Simulation summary

At the r2SCAN+U level, WCrGaO6 in P4_2nm shows a mean spins with what they induce (Cr) of 3 μB.
According to r²SCAN, Pt5Rh2Ti in Pbam has a resistivity times mean free path along worst axis of 20.3 ×10⁻¹⁶ Ω m².
At the r²SCAN level, InAgHf in Pmmn shows a mean interband ε2 from 800 to 2500 nm of 26.
According to r²SCAN, Ga5Cu7Zr in Imm2 has a unscreened plasma energy of free electrons of 4.75 eV, a least unscreened plasma energy over polarisations of 4.36 eV, a lowest plasmon of 14.84 eV, a plasmonic quality −ε1/ε2 at 633 nm of 0.23, a sunlight absorbed by an opaque piece of 36 % and a daylight through a 10 nm film of 24 %.
According to r²SCAN, BaGeO3 in P-1 has a nearest neighbours (Ge–O) of 1.71 Å and a nearest neighbours (Ba–O) of 2.54 Å.
According to r²SCAN, A15 Ta3Ge in Pm-3n has a nearest neighbours (Ta–Ta) of 2.57 Å and a nearest neighbours (Ta–Ge) of 2.88 Å.
According to r²SCAN, La2AuC2 in C2/c has an electrons per atom (filled shells, C 2p) of 3.0 and a band centre from the Fermi level (filled shells, C 2p) of -4.22 eV.
At the r2SCAN+rVV10 level, C22H22CoN8O6S2 in P-1 shows a gap slope with pressure of -17.2 meV/GPa, a calculated gap slope with log volume of 0.20 eV, a calculated least direct gap slope with log volume of 0.20 eV, a log moment slope with log volume of -0.02 and a hydrostatic bulk modulus of 11.6 GPa.
At the r²SCAN level, Al5IrFe4 in Pmmm shows a volume of 12.6 Å³ per atom.
According to HSE, ScCuKF6 in C2 has a calculated least direct gap of 4.95 eV.
According to r²SCAN, SnIr2Ca2 in C2/c has an elastic constant (C11) of 168 GPa, an elastic constant (C12) of 58.8 GPa, an elastic constant (C13) of 85.2 GPa, an elastic constant (C22) of 108 GPa, an elastic constant (C23) of 56.7 GPa and an elastic constant (C33) of 154 GPa.
At the r2SCAN+rVV10 level, C21H19P in P1 shows a bulk over shear modulus of 2.08, a longitudinal sound speed of 3.83 km/s, a transverse sound speed of 2.07 km/s, a mean sound speed of 2.31 km/s, a Debye temperature of 327 K and a minimum lattice thermal conductivity of 1.0 W/(m K).
At the r²SCAN level, PdLa3 in Pnma shows an absorption of a small sphere in water (400 to 700 nm) of 22 μm²/μm³ and an absorption of a small sphere in water (700 to 1350 nm) of 3.8 μm²/μm³.
At the r²SCAN level, InNi3Mg2 in P6_3/mmc shows a states at the Fermi level per eV per atom of its element (Ni 3d) of 0.65, a states at the Fermi level per eV per atom of its element (In 5s) of 0.15 and a states at the Fermi level per eV per atom of its element (In 5p) of 0.38.
According to r²SCAN, CaCu3O13P3 in P2_1/m has a mean Bader basin volume (Ca) of 12.2 Å³, a mean Bader basin volume (Cu) of 8.2 Å³, a mean Bader basin volume (P) of 2.8 Å³ and a mean Bader basin volume (O) of 14.1 Å³.
According to r²SCAN, Sn4Ni4Y3 in Immm has a colour CIELAB (L*) of 70, a colour CIELAB (a*) of 10, a colour CIELAB (b*) of 6 and a colour CIELAB (C*) of 12.